Formula, Space group, Method, Energy relative to the rutile structure [meV/atom]
GeO2, I41/amd, PBEsol, 73.03
fluorite TiO2, -, PBEsol, 213.6